DFT results

GGA-PBEsol gives a neutral In vacancy in Nb3In in Pm-3n (32-atom cell, In-rich) a defect formation energy of 3.66 eV. DFT-LDA gives the neutral F_i defect in Mo2SSe3 in P3m1, #156 (24-atom supercell, referenced to the pure elements) (remark: doubtful: it includes the strain energy of another functional's geometry) a defect formation energy of -0.80 eV. PET-OMat-S (machine-learned potential) gives the neutral H_i defect in HfTh3Pd12 in P-3m1, #164 (32-atom supercell, referenced to the pure elements) a defect formation energy of 0.48 eV. PBE+D3(BJ) gives the neutral V_S defect (site 4 of 4) in W3MoS4Te4 in Pm, #6 (24-atom supercell, referenced to the pure elements) a defect formation energy of 2.83 eV. MACE-MPA-0 (machine-learned potential) gives the neutral Ti_Hf defect in Ti2HfCN2 in Imm2, #44 (30-atom supercell, referenced to the pure elements) a defect formation energy of 0.19 eV. DFT-LDA gives the neutral V_Ti defect in cubic SrTiO3 in Pm-3m, #221 (40-atom supercell, referenced to the pure elements) a defect formation energy of 15.79 eV. r²SCAN gives the neutral Li_i defect in ZrTe2 in P-3m1, #164 (27-atom supercell, Te-rich conditions) (remark: doubtful: it includes the strain energy of another functional's geometry) a defect formation energy of -1.33 eV. GGA-PBEsol predicts that the neutral V_Cu defect in AgCuAl in Imm2, #44 (27-atom supercell, referenced to the pure elements) has a defect formation energy of 0.43 eV. MACE-MPA-0 (machine-learned potential) gives the neutral O_i defect in AlB2-type TiB2 in P6/mmm, #191 (24-atom supercell, B-rich conditions) a defect formation energy of 1.78 eV. DFT-LDA predicts that the neutral V_In defect (site 1 of 2) in In2GaAlAs4 in R3m, #160 (32-atom supercell, referenced to the pure elements) (remark: doubtful: it includes the strain energy of another functional's geometry) has a defect formation energy of 3.23 eV. GGA-PBE predicts that the neutral Si_Ge defect (site 2 of 2) in Ge3SiO8 in Immm, #71 (36-atom supercell, referenced to the pure elements) (remark: doubtful) has a defect formation energy of -2.82 eV. GGA-PBEsol gives a neutral P interstitial in NaPdPSe4 in Fmmm (28-atom cell, from the pure elements) a defect formation energy of 0.96 eV. r2SCAN+D3(BJ) predicts that a neutral Se vacancy in Ga2TeSe in P63mc (32-atom cell, from the pure elements) has a defect formation energy of 3.51 eV. GGA-PBEsol predicts that a neutral Te vacancy in RuTe2 in Pa-3 (24-atom cell, Te-rich) has a defect formation energy of 4.05 eV. MACE-MPA-0+D3(BJ) (machine-learned potential) gives the neutral V_Zn defect in CdZnS2 in P3m1, #156 (36-atom supercell, referenced to the pure elements) a defect formation energy of 2.98 eV. SCAN gives the neutral H_i defect in GeSi3 in P1, #1 (24-atom supercell, Si-rich conditions) (remark: doubtful: it includes the strain energy of another functional's geometry) a defect formation energy of 1.64 eV.